First-principles data

Task: estimate the r2SCAN+rVV10 result for monoclinic GeBiSbTe4 (Pm).
Answer: mean spacing of the layers 14.12 Å

Q: What does DFT (r2SCAN) give for rhombohedral Co2AgSn4(10-11) (R-3m) (10.7 Å slab)?
A: The mean distance to the nearest neighbour is 2.584 Å, the distance between the film's outermost nuclei is 9.425 Å and the shortest distance between two atoms is 2.506 Å.

Task: estimate the DFT (LDA) result for a tin substitutional on magnesium (Sn_{Mg}) (13-fold site) in hexagonal Mg2Ga (P-62m) (site fraction 1/18) (remark: doubtful: it includes the strain energy of another functional's geometry).
Answer: substitution energy 0.42 eV

Q: What does DFT (r2SCAN) give for monoclinic Li2TiO3 (lithium metatitanate) (C2/c)?
A: The lattice constant a is 5.146 Å, the lattice constant b is 8.573 Å and the lattice constant c is 5.032 Å.

Task: estimate the DFT (r2SCAN) result for a neutral phosphorus vacancy defect (Vac_{P}) in tetragonal UNi2P2 (I4/mmm) (cell size N_atoms = 25) (remark: doubtful).
Answer: density of states within about 0.4 eV of the Fermi level 0.824 states/eV per atom, spin polarisation near the Fermi level 23.40 %, net spin moment of the cell 6.046 μB and largest spin moment on one atom 2.156 μB

Q: What does r2SCAN+rVV10 give for tetragonal Ni3ZnAl2 (P4/mmm)?
A: The density of states within about 0.2 eV of the Fermi level is 0.450 states/eV per atom.

Q: What does hybrid DFT (HSE06) give for a bismuth substitutional on calcium (Bi_{Ca}) (site 1 of 3) in breyite (calcium metasilicate) (site fraction 1/6)?
A: The substitution energy is 6.80 eV.

Q: What does DFT (PBEsol) give for PtTe5 (Cmmm)?
A: The density of states within about 0.2 eV of the Fermi level is 0.327 states/eV per atom.

Task: estimate the r2SCAN+D3(BJ)+SOC result for a sulfur substitutional on carbon (S_{C}) in hexagonal tungsten carbide (site fraction 1/18) (remark: doubtful: it includes the strain energy of another functional's geometry).
Answer: substitution energy 0.69 eV

Task: estimate the hybrid DFT (HSE06) result for a neutral nickel vacancy defect (Vac_{Ni}) in cubic NiAl7 (Fm-3m) (Al-rich case, periodic cell with 64 atoms) (remark: doubtful: it includes the strain energy of another functional's geometry).
Answer: formation energy 0.60 eV

Q: What does B1WC give for a chlorine substitutional on oxygen (Cl_{O}) (next to 2 Mg, 2 V and 2 Zn) in tetragonal Mg6VZnO8 (P4/mmm) (with 6.25% chlorine) (remark: doubtful: the moment doesn't fit the electron count, so bands are partly filled on this k-mesh)?
A: The calculated widest gap near the Fermi level is 2.053 eV, the calculated gap between filled and empty levels is 0.000 eV, the net spin moment of the cell is 6.5 μB and the largest spin moment on one atom is 2.750 μB.

Task: estimate the optB86b-vdW result for La substituting for Ca in CaPd4P2 (P42/mnm) (12.5% La).
Answer: density of states within about 0.4 eV of the Fermi level 0.534 states/eV per atom

Task: estimate the DFT (r2SCAN) result for tetragonal Ta2TiO6(001) (P42/mnm) (4.4 Å slab).
Answer: surface energy 2.16 J/m2

Task: estimate the BEEF-vdW result for a tin substitutional on aluminum (Sn_{Al}) (8-fold site) in tetragonal ScCu4ZnAl2 (P4/mmm) (site fraction 1/8).
Answer: density of states within about 0.4 eV of the Fermi level 0.389 states/eV per atom

Task: estimate the PET-OMat-S (machine-learned potential) result for orthorhombic TiAl2(100) (Pmmn) (4.6 Å slab).
Answer: surface energy 1.39 J/m2

Q: What does DFT (r2SCAN) give for neutral carbon in an interstitial position (C_{i}) in tetragonal NiCu6Zn (P4/mmm) (cell size N_atoms = 32)?
A: The largest shift of a host atom is 0.155 Å.